Computed values

| crystal | system | theory | remark | result |
|---|---|---|---|---|
| elementary step Mo(CO)6* → Mo(CO)5* + CO* on Mo(110) at an O precoverage of 11.4 nm⁻² | surface cell area 1.75 nm² | rev-vdW-DF2 | this method missed its lab check on clean surfaces' barriers; the layer has a lower arrangement that the search missed; the layer rearranges into a higher form than its reference, and a lower one may exist | energy of the transition state relative to the gas-phase reactant -0.69 eV; energy of the transition state less that on the clean surface, both relative to the gas 3.92 eV |
| H atom transfer from adsorbed HCN to the Si-terminated (112) surface of tetragonal WSi2, leaving CN* | - | rev-vdW-DF2 | this method missed its lab check | energy of the transition state relative to the gas-phase reactant -0.27 eV |
| reaction Mo((CH3)3CN)2(N(CH3)2)2* → Mo((CH3)3CN)2(CH3NCH2)(N(CH3)2)* + H* on Si-terminated hexagonal MoSi2(10-11) | - | RPBE//rev-vdW-DF2 | further bonds break past the saddle | energy of the transition state relative to the gas-phase reactant 2.22 eV |
| the reaction SiI3N(C(CH3)(NCH(CH3)2))(CH(CH3)2)* → SiI2N(C(CH3)(NCH(CH3)2))(CH(CH3)2)* + I* on Co/Si-terminated CoSi(100) | - | rev-vdW-DF2 | this method missed its lab check; only an estimate, as no saddle converged | energy of the transition state relative to the gas-phase reactant -2.39 eV |
| reaction Rh(cod)(Cp)* → Rh(cyclo[CH2CH2CHCHCH2CHCHCH])(Cp)* + H* on Rh(111) precovered with 3.8 NH per nm² | 1.57 nm² cell, cod: 1,5-cyclooctadiene | RPBE//rev-vdW-DF2 | any barrier to entering the layer is left out | energy of the transition state relative to the gas-phase reactant 1.42 eV |
| the reaction SiI2(CH3)2* → SiI(CH3)2* + I* on Cu(111) | - | RPBE//rev-vdW-DF2 | - | energy of the transition state relative to the gas-phase reactant 1.09 eV |
| reaction Ni(tmeda)Cl2* → Ni(CH3N(CH2)CH2CH2N(CH3)CH3)Cl2* + H* on Al/Ni-terminated NiAl(110) precovered with 6.1 Cl per nm² | 1.64 nm² cell, tmeda: tetramethylethylenediamine | RPBE//rev-vdW-DF2 | the search may have missed a lower arrangement of the layer; the barrier may be too low, as DFT didn't follow the whole path; any barrier to entering the layer is left out; may be bound too weakly, as this method favours another spin | energy of the transition state relative to the gas-phase reactant 1.52 eV |
| surface reaction SiBr3Cl(a) → SiBr2Cl(a) + Br(a) on the Si termination of TiSi(210) (unit cell axes b < c < a) | - | RPBE//rev-vdW-DF2 | the saddle is mainly another motion than the bond's breaking | energy of the transition state relative to the gas-phase reactant 0.46 eV |